Computed values

| crystal | space group | method | remark | result |
|---|---|---|---|---|
| RhRu | Pm-3m, no. 221 | optB88-vdW | - | ΔEf 0.50 eV per atom |
| Ga3Al2BAs6 | P3m1, no. 156 | BEEF-vdW | doubtful: the smearing may have much effect on the result; without LO-TO splitting | highest Γ-point phonon frequency 598 cm⁻¹ |
| ordered Cs0.5Rb0.5CaP | P4mm, no. 99 | PBEsol | - | static εr 13.1 |
| CsRbCa2AsSb | P4mm | LDA | doubtful: it includes the strain energy of another functional's geometry | ΔEf -0.87 eV per atom |